Zn7CdS6Te2 (P3m1, trigonal), substitutional I on the Te site (I_Te) (site 1 of 2), doped with 25% iodine / PBEsol (remark: doubtful) / total spin moment m_s of the cell 0.087 μB / largest atomic spin magnetic moment 0.020 μB